DFT results

Formula & Method & Remark & E_f [eV per atom] \\
\hline
perovskite YGaO₃ & DFT-LDA & doubtful: it includes the strain energy of another functional's geometry & -3.10 \\